Calculated properties

Task: estimate the r2SCAN with HSE06 band edges result for Ti$_{i}$ in YAG (YAG) (remark: a lower state may be missing; less sure for a partly filled d or f shell; the host's gap may be too narrow).
Answer: transition level ε(2+/+) measured from the VBM 5.32 eV, transition level ε(2+/+) measured down from the CBM 0.93 eV, transition level ε(+/0) measured from the VBM 5.56 eV and donor ionization energy (+/0) 0.69 eV

Q: What does ωB97X-D3(BJ) give for gaseous NbEtCl4⁻ (doublet, anion of: tetrachloro(ethyl)niobium)?
A: The max. bond angle Cl-Nb-Cl is 175 degrees.

Q: What does scalar-relativistic r2SCAN give for a two-atom system of uncharged Li and Hf in free space (lowest electronic state found, relative to the separate atoms) (remark: not checked against measurements; lacks spin-orbit coupling, which matters here)?
A: The two-body interaction energy at 2.2 Å separation is -0.087 eV and the two-body interaction energy at 2.4 Å separation is -0.357 eV.

Q: What does r2SCAN+rVV10 give for Ta(NtBu)(NEtMe)3 adsorbed on bare Cu(111) (coverage 0.67 per nm², intact)?
A: The adsorbate charge state from Bader charge analysis (net charge, electron gain negative) is 0.03 e and the change in work function on adsorption (ΔΦ) is -1.30 eV.

Q: What does ωB97X-D3(BJ) give for the product complex of the gas-phase reaction Hf(N(CH3)2)4 + cyclo[NHSiH2NHSiH2] → Hf(cyclo[NSiH2NHSiH2])(N(CH3)2)3 + HN(CH3)2 (singlet; second reactant: a molecular model of a silazane ring of two Si; surface modeled: silicon nitride)?
A: The length of the additional Hf-Si bond between the two reactants is 2.97 Å, the MBO(Hf–Si) for the additional bond between reactants 1 and 2 is 0.18, the length of the additional N-Si bond between the two reactants is 2.14 Å, the MBO(N–Si) for the additional bond between reactants 1 and 2 is 0.45 and the total Hirshfeld charge of the reactant 1 fragment is 0.40 e.

Q: What does HSE06 give for Cu on In's site in zinc-blende InP in F-43m (in its lowest form at each charge)?
A: The ΔE$_f$ (q = -1, E$_F$ = E$_{VBM}$) at a hydrostatic volume change ΔV/V$_0$ = -1.5% is -111 meV, the ΔE$_f$ (q = -1, E$_F$ = E$_{VBM}$) at a hydrostatic volume change ΔV/V$_0$ = +1.5% is 104 meV, the ΔE$_f$ at -2% biaxial strain in the (001) plane, lowest-energy defect orientation, q = -1, E$_F$ = E$_{VBM}$ is -280 meV, the ΔE$_f$ at +2% biaxial strain in the (001) plane, lowest-energy defect orientation, q = -1, E$_F$ = E$_{VBM}$ is -110 meV, the formation enthalpy change of the defect in charge state -1 with uniaxial loading along [110] to -1% strain, preferred orientation, Fermi energy at the valence-band edge is -123 meV and the formation enthalpy change of the defect in charge state -1 with uniaxial loading along [110] to +1% strain, preferred orientation, Fermi energy at the valence-band edge is -28 meV.

Q: What does HSE06 ΔSCF on r2SCAN+rVV10 geometries give for a Hf atom (in C16H41HfN4; bonded to 4 N, and to O of the surface) of reacted Hf(NEt2)4 (turned into C16H41HfN4 (with H from the slab, on O)) on am-SiO$_2$ with a surface OH concentration of 4.1 per nm² (coverage 0.34 per nm²) (remark: not checked against measurements; one small patch, and a learned potential made the glass; the surface is metastable, as it has a lower form; other products may be lower; less sure for a transition metal in a compound)?
A: The core-level Hf 4f7/2 binding-energy shift (relative to Hf bonded to 4 N in gaseous Hf(NEt2)4) is 0.58 eV.

Q: What does r2SCAN+rVV10 give for amorphous HfO2 with 6.7 OH per nm², after replacing 6.7 OH per nm² by F (1.20 nm² cell) (remark: a rebuilt layer, which a real surface needn't reach; from a provisional projection; one patch of a glass that a learned potential made)?
A: The ICOHP(F-Hf), mean for added F bonded to 2 Hf is -3.98 eV and the ICOBI-derived mean bond order of F–Hf bonds formed by added F having 2 Hf in the first coordination shell is 0.41.

Q: What does RPBE//r2SCAN+rVV10 give for the reaction 1/2 H2(g) → H(surface) on initially bare TiN(100), after adsorbing 11.2 H per nm² (0.71 nm² cell) (remark: not checked against measurements; a rebuilt layer, which a real surface needn't reach)?
A: The mean reaction energy between zero coverage and this coverage is 0.13 eV and the average reaction energy from 8.4 per nm² to this coverage is 0.17 eV.

Q: What does RPBE//rev-vdW-DF2 give for SiH3F adsorbed on Si-terminated IrSi(011) (axes b < a < c) (remark: the same calculation in rev-vdW-DF2 missed its lab check; some starts fell apart, so it may be short-lived)?
A: The binding energy to the surface (negative if bound) is 0.15 eV and the E$_{form}$ (ref. HF(g), SiH$_4$(g), H$_2$(g)) is -0.83 eV.

Task: estimate the ωB97X-D3(BJ) result for the product complex (PC) for the ligand exchange AlCl₃(g) + Al(C₂H₅)₃(g) → Al(C₂H₅)Cl₂(g) + Al(C₂H₅)₂Cl(g) (multiplicity = 1).
Answer: aluminum–chlorine distance for the bond that the reaction forms 2.31 Å and Mayer bond order (MBO) of the Al–Cl bond created during the reaction 0.60

Q: What does RPBE//rev-vdW-DF2 give for Ru(10$\bar{1}$1) bearing a layer of Ru adatoms (0.93 nm² cell) (remark: not checked against measurements)?
A: The mean formation energy per adsorbate under Ru-rich conditions (μ_Ru of the bulk solid) at 1.1 nm⁻² is 0.70 eV and the mean formation energy per adsorbate under Ru-rich conditions (μ_Ru of the bulk solid) at 15.1 nm⁻² is -0.02 eV.

Q: What does HSE06 ΔSCF on r2SCAN+rVV10 geometries give for a surface Ga atom (bonded to 3 O, and to Cl of the adsorbate; 1.9 Å below the adsorbate-free surface's top heavy atom) beside reacted BCl3 (split into BCl2 (on O and Zn) and Cl (on Ga)) on InGaZnO$_4$ (amorphous, bare surface) (coverage 0.86 per nm²) (remark: its lab check passed, but had no case like this; one small patch, and a learned potential made the glass; other products may be lower)?
A: The Ga 2p3/2 core-level shift with respect to the substrate line is 0.29 eV.

Task: estimate the HSE06-D3(BJ)//r2SCAN+rVV10 result for the etch step *TiBr + HBr(g) → *TiBr-Br + H (on 1 O) (HBr splitting its H-Br bond; once the site has reacted with 1 HBr) on bare rutile TiO2(110) (1.15 nm² cell) (remark: not checked against measurements; a barrierless path may exist; a higher saddle may lie on the way; a lower path may exist; other bonds change too; sensitive to the slab's thickness; the product isn't quite the equation's; the saddle covers only a later part of the step; the saddle covers only part of the step).
Answer: E$_a$,rev 0.45 eV

Task: estimate the HSE06 result for a near-interface Si dangling-bond defect (three C neighbors) in the polar-face SiO$_2$/4H-SiC stack after substitution of P for the undercoordinated atom (0.8 Å into the 4H-SiC from interface 1, the Si face, (0001), of 4H-SiC against SiO2) (remark: one site in one model; this method missed its lab check).
Answer: A$_{iso}$(P$\bar{3}$1) at the site of maximum spin density, q = +1 997.7 MHz

Q: What does r2SCAN+rVV10 give for the reaction MoCl5 → MoCl4* + Cl* at a full inhibitor layer of acetylacetone (enol) (bound by Hacac + OH* → C5H7O2* + H2O; 3.0 per nm²) on hydroxylated monoclinic ZrO$_2$($\bar{1}$11) facet bearing 4.5 bridging OH groups per square nanometer (1.33 nm² cell) (remark: not checked against measurements; an unconfirmed saddle)?
A: The saddle-point energy relative to the isolated reactants is 0.08 eV and the E$_{TS}$(inhibited) − E$_{TS}$(uninhibited), each at its best site is 3.01 eV.

Q: What does ωB97M-V//ωB97X-D3(BJ) give for the gas-phase dissociation HNCO⁺ → NCO + H⁺ (parent molecule: isocyanic acid) (remark: not checked against measurements)?
A: The fragmentation energy at 0 K is 6.65 eV.

Task: estimate the HSE06 result for vacancy-assisted diffusion of substitutional Sn on Ga sites in gallium nitride (path: the lowest for long-range travel within one plane, charge -2) (remark: a rival form or path lies close; not checked against measurements).
Answer: migration volume ΔV$_m$ = ∂E$_m$/∂P 1.2 Å3, slope of migration energy vs. tensile biaxial strain in the (001) plane -36 meV/%, lower limit over orientations of the slope of hopping barrier versus tensile strain, uniaxial loading along [100] -36 meV/% and max. dE_m/dε over orientations (uniaxial stress ∥ [100], tensile ε > 0) 2 meV/%

Q: What does r2SCAN give for titanium disilicide in Fddd (C54 structure, axes b < a < c, in compression along [001], other stresses relaxed) (remark: past the first instability in r2SCAN)?
A: The d(Ti–Si) of the most stretched bond at compressive strain ε$_c$ = 16% is 2.976 Å, the d(Ti–Si) of the most stretched bond at compressive strain ε$_c$ = 16.6% is 3.006 Å and the d(Ti–Si) of the most stretched bond at compressive strain ε$_c$ = 18% is 3.085 Å.

Task: estimate the rev-vdW-DF2 result for the reaction HCN* → CH* + N* on Ir(111) precovered with 3.9 C per nm² (1.03 nm² cell) (remark: this method missed its lab check on clean surfaces' barriers; the barrier may be too high, as the path starts above the reactants' lowest state; the layer rearranges into a higher form than its reference, and a lower one may exist; the search may have missed a lower arrangement of the layer).
Answer: forward barrier E$_a$,fwd, referenced to the adsorbed reactant 1.48 eV, reverse activation barrier from the separately adsorbed products 1.72 eV, E$_{TS}$ − E(gas-phase reactant) 0.45 eV and ΔΔE_TS (covered − clean, each vs. gas phase) 1.01 eV

Task: estimate the r2SCAN on r2SCAN+rVV10 geometries result for substitutional Y on the Hf site at the 90° head-to-tail (011) domain wall of orthorhombic Pca2_1 Hf$_{0.5}$Zr$_{0.5}$O$_2$ (a twin that exchanges b and c, by the operation (a,c,b), cations ordered in planes that alternate along a, charge -1, defect at (0, 0, 0) of the non-polar parent's cell, one defect per 75 Å² of wall) (remark: not checked against measurements; the periodic cell distorts the wall's potential step; a deeper place may be missing; uncorrected for its images' field, which can attract the wall).
Answer: trapping energy of the defect at the domain wall, positive if attractive 0.060 eV

Task: estimate the unimolecular rate theory on r2SCAN-D4//PBE0-D3(BJ) result for gaseous HF (10 Pa in 100 Pa of N2) (remark: the same calculation in ωB97M-V missed its lab check on main-group rates).
Answer: log10 of an upper bound on the total one-step unimolecular decomposition rate in s⁻¹ at 100 °C -70.2, log10 of an upper bound on the total one-step unimolecular decomposition rate in s⁻¹ at 200 °C -53.9, log10 of an upper bound on the total one-step unimolecular decomposition rate in s⁻¹ at 300 °C -43.3 and log10 of an upper bound on the total one-step unimolecular decomposition rate in s⁻¹ at 400 °C -35.9

Q: What does dielectric-dependent range-separated hybrid r2SCAN give for S-site Pb in free-standing 2H-MoS$_2$ single layer (remark: such values missed their lab check)?
A: The transition level ε(2+/+) measured from the VBM is -0.14 eV, the transition level ε(2+/+) measured down from the CBM is 2.89 eV, the (+2/+1) charge transition level relative to the vacuum level is -6.80 eV, the transition level ε(+/0) measured from the VBM is 0.78 eV, the donor ionization energy (+/0) is 1.97 eV and the (+1/0) charge transition level relative to the vacuum level is -5.87 eV.

Task: estimate the PBE0-D3(BJ)/SMD//B3LYP-D4 result for the aqueous cleavage of the Si-Si bond of SiH-Si under the dimer of a nine-atom cage cut from Si(100) and capped with H (a cluster model of silicon) by HF (3 further explicit waters, etchant at 1 mol/L, direct path with no adduct) (remark: this method missed its lab check; the change with temperature is unreliable; rough, as its top isn't a saddle).
Answer: log10 of the per-bond transition state theory rate in s⁻¹ at 80 °C in 1 M etchant -6.6

Q: What does r2SCAN+rVV10 give for SiMe3(NMe2) adsorbed on Si(100)-(2×1), with one H on each dimer atom (coverage 0.85 per nm², intact)?
A: The d$_{min}$(N_ads···H_surf), nonbonded is 2.29 Å.

Q: What does r2SCAN-D4//ωB97X-D3(BJ) give for the gas-phase dissociative electron attachment e⁻ + SnMe3Ph → SnMe3⁻ + Ph (remark: not checked against measurements)?
A: The 0 K thermochemical limit for the reaction is 1.58 eV.

Q: What does r2SCAN-D4//ωB97X-D3(BJ) give for gaseous MoBr5 (name: molybdenum pentabromide) (remark: not checked against measurements; a ground state's spin is unsure)?
A: The adiabatic ionization energy is 8.48 eV.

Task: estimate the r2SCAN result for V on Nb's site at the top of the slip by 1/2[1-11] on (110) in Nb in Im-3m.
Answer: μ(V) at the nearest site to the fault plane 1.30 μB and μ(V) far from the fault 1.56 μB

Q: What does r2SCAN give for wurtzite ZnO ((0001) film at -1% biaxial strain, single domain) (remark: not checked against measurements)?
A: The 33 component of the piezoelectric stress tensor e is 1.15 C/m², the 31 component of the piezoelectric stress tensor e is -0.72 C/m², the 15 component of the piezoelectric stress tensor e is -0.54 C/m² and the thin-film piezoelectric stress constant e31,f (clamped) is -1.28 C/m².

Task: estimate the LC-ωPBE-D3(BJ)/SMD//B3LYP-D4 result for the aqueous cleavage of the P-O bond of PO(OH)2-OSi(OH)3 (a cluster model of phosphosilicate glass) by HF with H3O⁺ (3 further explicit waters, etchant at 1 mol/L, its parts already together, associative path) (remark: this method missed its lab check).
Answer: ΔG of the reactant complex vs. separated reactants (25 °C) 9.4 kJ mol⁻¹, ΔG$_{TS1}$ referenced to the separate reactants (P–F bond making and H transfer, T = 25 °C) 81.2 kJ mol⁻¹, Gibbs free energy at 25 °C of adduct intermediate Int1 referenced to the infinitely separated reactants 53.5 kJ mol⁻¹, relative free energy of the second transition structure (H transfer) at 25 °C, with the sum of the isolated reactants set to zero 83.4 kJ mol⁻¹, ΔG(IM2) relative to isolated reactants (adduct, T = 25 °C) 82.6 kJ mol⁻¹ and Gibbs energy of the third activated complex (breaking of the P-O bond and transfer of H) minus that of the separated reactants at 25 °C 101.1 kJ mol⁻¹

Task: estimate the LC-ωPBE-D3(BJ)/SMD//B3LYP-D4 result for the reaction H$_2$O$_2$ + GeHF(GeH$_3$)$_2$ → H$_2$O + GeF(OH)(GeH$_3$)$_2$ in aqueous solution (undissociated molecules at 1 mol/L in pure water, no explicit solvent) (remark: checked against only a few measurements).
Answer: reaction Gibbs energy Δ$_r$G at 25 °C -375.7 kJ mol⁻¹

Q: What does HSE06 give for Fe$_{W}$ in 2H-tungsten disulfide in P6$_3$/mmc (remark: a charge may not be stable; this method missed its lab check)?
A: The lowest stable charge state is -4 e.